Calculated properties

formula, space group, case, method, remark, result, measured
Ga2SnSe3, #186, -, HSE06 hybrid DFT, -, calculated minimum vertical gap between the valence and conduction bands 1.57 eV; calculated Eg^SOC 1.38 eV, -
stannite Cu2ZnSiTe4, #121, "temperature: 900, bands: hse06, carriers: electrons, doping: 19", perturbation theory (r2SCAN), -, high-frequency dielectric constant used as input to AMSET 11.2, -
Ba(IO3)2, #43, -, r2SCAN+rVV10, -, mass density 4.85 g/cm³; E_hull (compound itself excluded from the hull) 32 meV per atom; cohesive energy 3.63 eV atom⁻¹, Ba(IO3)2 (C2/c): density = 5.23 g/cm³ (293 K)
YSc2Se3, #164, -, DFT (PBEsol), -, shear modulus μ 39 GPa; Young modulus 102 GPa, -
Mg4BeSi10O25, #13, -, r2SCAN meta-GGA, -, shear modulus μ 30 GPa; Young modulus 77 GPa, -
BeAlB, #216, -, HSE06 hybrid DFT, -, V/N 10.1 A^3/atom, -
SrNd2B15H2, #139, -, r2SCAN meta-GGA, -, bulk modulus K 127 GPa, -
LiMgAuAl2O5, #11, -, r2SCAN+rVV10, with spin-orbit coupling, E_hull (compound itself excluded from the hull) 91 meV per atom, -
PdCu3Al8, Pm-3m, spin-orbit: if heavy, "phonons alone in r2SCAN, at 300 K", -, "phonon contribution to the electrical resistivity at room temperature at the r2SCAN level, with any spin-orbit coupling (SOC) correction included 6.37 μΩ-cm; electron λ_mfp (300 K, r2SCAN, any SOC correction applied) 17.6 nm", -
Na3In5F12, #204, -, r2SCAN+rVV10, -, majority-minus-minority spin polarisation of the current 0.00 %; rms electron velocity at the Fermi level 4.41 10⁵ m/s; min. plasma freq. over all directions 2.43 eV; resistivity–mean free path product 37.3 10⁻¹⁶ Ω m²; ρ × λ (best axis) 37.3 10⁻¹⁶ Ω m²; worst-axis ρλ product 37.3 10⁻¹⁶ Ω m², -
Mo2Si2O7, #12, -, r2SCAN+U, -, mass density 4.61 g/cm³; E_hull (compound itself excluded from the hull) 24 meV per atom, -
Mg2Nb3AlB12, P6/mmm, spin-orbit: if heavy, isotropic Eliashberg theory in r2SCAN, -, Tc from the isotropic Eliashberg equations using r2SCAN with any SOC correction applied 1.7 K, -
ScHfN2, R-3m, -, "phonons alone in PBEsol, at 300 K, with spin-orbit coupling", -, "phonon contribution to the electrical resistivity at room temperature, including spin-orbit effects 10.13 μΩ-cm; electron MFP at room temperature, SOC included 10.5 nm", -
MgAl8O12(NO3)2, #147, -, r2SCAN+rVV10, -, heat of formation -2.48 eV atom⁻¹, -
3R-CuRhO2 (01-12), -, -, r2SCAN+U, -, surface energy per unit area 1.18 J/m², -
anti-K2NiF4-type Ba4Bi2O, -, -, r2SCAN+rVV10, -, V/N 36.9 A^3/atom, -
MoBO3, #15, -, r2SCAN+U, without scattering by spins, "r2SCAN+U phonon thermal conductivity in the a direction at room temperature from Boltzmann transport theory 36.49 W/(m K); lattice contribution to the thermal conductivity along b at room temperature (Peierls–Boltzmann equation, r2SCAN with a Hubbard U correction) 31.51 W/(m K); lattice thermal conductivity along the c axis at room temperature (BTE, r2SCAN+U) 34.24 W/(m K); lattice thermal conductivity along the most conductive direction at room temperature (BTE, r2SCAN+U) 40.04 W/(m K); κl,avg (300 K, isotopically pure, BTE, r²SCAN+U) 37.02 W/(m K)", -
GaSi3Se, #164, -, HSE06 hybrid DFT, -, calculated VBM–CBM gap 1.28 eV, -
pyrostilpnite (Ag3SbS3), -, -, r2SCAN+rVV10, -, total magnetic moment per atom 0.00 μB per atom, -
YSnGeSi6O, #166, -, r2SCAN meta-GGA, -, total magnetic moment per atom 0.00 μB per atom, -
BaAs2O6, #193, temperature: 300, HSE06 hybrid DFT, -, "component of the lattice thermal conductivity tensor along c at room temperature (DFT-HSE06, BTE) 6.25 W/(m K)", -
Y4InS3, #221, -, DFT (PBEsol), -, electrical resistivity at 300 K 24.6 μΩ-cm, -
C16H20B2N2, #2, -, G0W0 with the Bethe-Salpeter equation (from r2SCAN), "estimated for the indirect exciton, with the direct one at 3.28 eV", calculated G0W0+BSE optical gap 3.08 eV, -
Ni3B2O6, #58, temperature: 300, "Boltzmann equation in PET-OMat, on a structure that the potential relaxed and DFT didn't", -, "coherence fraction κC/κL at room temperature (MLIP, BTE) 4.00 %; τ_4ph⁻¹/τ_tot⁻¹ for heat-carrying phonons at room temperature (machine-learned potential, Boltzmann equation) 4.0 %; Λ at κ_cum/κL = 0.5 (MLP-based phonon BTE, 300 K) 38.0 nm; lattice contribution to the a-axis thermal conductivity at room temperature (MLFF + BTE) 10.08 W/(m K); κ_lat along the b axis at room temperature from the phonon Boltzmann equation with a machine-learned potential 9.14 W/(m K); c-axis phonon thermal conductivity κph at room temperature (Boltzmann transport equation, MLFF) 9.09 W/(m K)", -
CsLiCu2Se3, #131, -, r2SCAN meta-GGA, -, "width of the transparency window above the lowest plasmon 0.00 eV; width of the energy window where the principal components of Re ε differ in sign 0.00 eV; C* value in CIELAB colour space 26; lightness in CIE L*a*b* colour space 29; a* value 18; b* color value (+ yellow, − blue) -19", -
BeCN2 (110), #36, -, r2SCAN meta-GGA, -, surface energy per unit area 0.36 J/m², -
Na2SbBr5, #5, -, r2SCAN+rVV10, -, heat of formation -1.19 eV atom⁻¹, -
BaPtSe3 (11-20), #194, -, r2SCAN+rVV10, perhaps lowered by a distortion, surface energy per unit area 0.49 J/m², -
Ba3Ge4As6, #12, "temperature: 300, bands: hse06, doping: 19", "Boltzmann transport with scattering in proportion to the density of states (r2SCAN's bands fitted to HSE06's, with spin-orbit coupling)", -, "Seebeck coefficient α at room temperature for 10¹⁹ cm⁻³ electron doping with relaxation time τ ∝ 1/DOS -251 uV/K; S (p = 10¹⁹ cm⁻³, T = 300 K, 1/τ ∝ DOS) 201 uV/K", -
Al7Sb9 (311), #216, -, r2SCAN+rVV10, -, surface energy per unit area 0.63 J/m², -
Sc10O6Se9, #2, -, r2SCAN+rVV10, -, total magnetic moment per atom 0.00 μB per atom, -
chalcopyrite BeSiAs2, #122, -, r2SCAN+rVV10, -, calculated minimum vertical gap between the valence and conduction bands 1.28 eV, -